Computed values

Task: estimate the BEEF-vdW on rescaled rev-vdW-DF2 geometries result for Sn substituting for one Co atom at a depth of 0.9 Å in Co/Si-terminated CoSi(100) (Sn shifts off the site during geometry optimization) (remark: the same calculation in rev-vdW-DF2 missed its lab check on pure metals; the clean slab may be magnetic).
Answer: substitution energy (Sn taken from solid α-Sn, Co returned to ferromagnetic solid Co) 0.53 eV

Task: estimate the rev-vdW-DF2 result for Mg_Si in NiSi(111) (Ni/Si-terminated, site depth 4.9 Å) (axes chosen so that b < a < c) (remark: this method missed its lab check on pure metals).
Answer: substitution energy (Mg taken from solid Mg, Si returned to solid Si) 0.63 eV

Q: What does BEEF-vdW on rescaled rev-vdW-DF2 geometries give for a single Hf_Si defect 0.6 Å beneath the Si-terminated (111) surface of C54-TiSi₂ (lattice constants ordered a < b < c) (remark: the same calculation in rev-vdW-DF2 missed its lab check on pure metals; the clean surface is partly reconstructed)?
A: The substitution energy (Hf taken from solid Hf, Si returned to solid Si) is 1.57 eV and the segregation energy (from the like site 4.4 Å deep, negative if this site is favored) is 0.32 eV.

Task: estimate the BEEF-vdW on rescaled rev-vdW-DF2 geometries result for the Si-terminated PtSi(011) surface with one Si atom at 1.9 Å depth replaced by P (axes chosen so that b < a < c) (remark: the same calculation in rev-vdW-DF2 missed its lab check on pure metals).
Answer: substitution energy (P taken from gaseous PH3 minus 3/2 H2, Si returned to solid Si) 0.59 eV and segregation energy (from the like site 5.1 Å deep, negative if this site is favored) -0.17 eV

Task: estimate the r2SCAN+rVV10 on rescaled rev-vdW-DF2 geometries result for the NbSi₂(101̄2) slab with one Hf atom substituted at the Nb site 0.7 Å below its Si-terminated surface (remark: the same calculation in rev-vdW-DF2 missed its lab check on pure metals).
Answer: substitution energy (Hf taken from solid Hf, Nb returned to solid Nb) 0.11 eV and segregation energy (from the like site 4.1 Å deep, negative if this site is favored) -0.20 eV

Q: What does BEEF-vdW on rescaled rev-vdW-DF2 geometries give for the Si-terminated TaSi₂(101̄2) surface with one Si atom at 0.4 Å depth replaced by N (N shifts off the site during geometry optimization) (remark: the same calculation in rev-vdW-DF2 missed its lab check on pure metals)?
A: The substitution energy (N taken from gaseous NH3 minus 3/2 H2, Si returned to solid Si) is 0.99 eV and the segregation energy (from the like site 4.2 Å deep, negative if this site is favored) is -2.22 eV.

Q: What does rev-vdW-DF2 give for the ZrSi₂(021) slab containing one Si_Zr antisite defect 4.3 Å from its Si-terminated surface (axes c < a < b) (remark: this method missed its lab check on pure metals)?
A: The substitution energy (Si taken from solid Si, Zr returned to solid Zr) is 4.62 eV.

Q: What does r2SCAN+rVV10 on rescaled rev-vdW-DF2 geometries give for Cl_Ni in NiAl(110) (Al/Ni-terminated, site depth 2.1 Å) (remark: the same calculation in rev-vdW-DF2 missed its lab check on pure metals)?
A: The substitution energy (Cl taken from gaseous HCl minus ½ H2, Ni returned to ferromagnetic solid Ni) is 3.97 eV and the segregation energy (from the like site 4.2 Å deep, negative if this site is favored) is -0.68 eV.

Q: What does RPBE on rescaled rev-vdW-DF2 geometries give for Ge substituting for one Ru atom at a depth of 4.4 Å in Ru(101̄1) (remark: the same calculation in rev-vdW-DF2 missed its lab check on pure metals)?
A: The substitution energy (Ge taken from solid Ge, Ru returned to solid Ru) is 0.24 eV.

Q: What does rev-vdW-DF2 give for Cu in place of one Si atom in the top plane of the Si-terminated MnP-type RhSi(011) surface (axes chosen so that b < a < c) (remark: this method missed its lab check on pure metals)?
A: The substitution energy (Cu taken from solid Cu, Si returned to solid Si) is 1.81 eV and the segregation energy (from the like site 4.2 Å deep, negative if this site is favored) is -0.63 eV.

Q: What does rev-vdW-DF2 give for N in place of one Pt atom 2.3 Å below the Pt(111) surface (N relaxes off the site) (remark: this method missed its lab check on pure metals; metastable, as the impurity lies over 1 eV lower away from the site)?
A: The substitution energy (N taken from gaseous NH3 minus 3/2 H2, Pt returned to solid Pt) is 3.20 eV and the segregation energy (from the like site 4.6 Å deep, negative if this site is favored) is -0.11 eV.

Q: What does RPBE on rescaled rev-vdW-DF2 geometries give for substitutional Zn at a lattice site 2.2 Å below the stepped Rh(211) surface (remark: the same calculation in rev-vdW-DF2 missed its lab check on pure metals)?
A: The substitution energy (Zn taken from solid Zn, Rh returned to solid Rh) is -0.70 eV and the segregation energy (from the like site 4.5 Å deep, negative if this site is favored) is -0.35 eV.

Task: estimate the BEEF-vdW on rescaled rev-vdW-DF2 geometries result for a ferromagnetic Ni(111) slab with one Cu-for-Ni substitution 4.0 Å below the surface (remark: the same calculation in rev-vdW-DF2 missed its lab check on pure metals).
Answer: substitution energy (Cu taken from solid Cu, Ni returned to ferromagnetic solid Ni) 0.19 eV

Task: estimate the BEEF-vdW on rescaled rev-vdW-DF2 geometries result for Ga_Mo defect at a depth of 2.3 Å in Mo/Si-terminated tetragonal MoSi₂(110) (remark: the same calculation in rev-vdW-DF2 missed its lab check on pure metals).
Answer: substitution energy (Ga taken from gaseous GaH3 minus 3/2 H2, Mo returned to solid Mo) 2.34 eV and segregation energy (from the like site 4.6 Å deep, negative if this site is favored) -0.55 eV

Task: estimate the BEEF-vdW on rescaled rev-vdW-DF2 geometries result for P_Co in CoAl(110) (Al/Co-terminated, site depth 0.2 Å) (P shifts off the site during geometry optimization) (remark: the same calculation in rev-vdW-DF2 missed its lab check on pure metals).
Answer: substitution energy (P taken from gaseous PH3 minus 3/2 H2, Co returned to ferromagnetic solid Co) -0.13 eV and segregation energy (from the like site 4.1 Å deep, negative if this site is favored) -2.38 eV

Q: What does RPBE on rescaled rev-vdW-DF2 geometries give for B in place of one Mo atom 3.0 Å below the Mo(100) surface (remark: the same calculation in rev-vdW-DF2 missed its lab check on pure metals)?
A: The substitution energy (B taken from gaseous BH3 minus 3/2 H2, Mo returned to solid Mo) is 0.82 eV and the segregation energy (from the like site 4.6 Å deep, negative if this site is favored) is -0.65 eV.